DFT results

Ta$_2$AlC MAX phase in P6$_3$/mmc, Hg substitutional on Al, substituted fraction x = 1/8; PBEsol; substitutional energy: 0.89 eV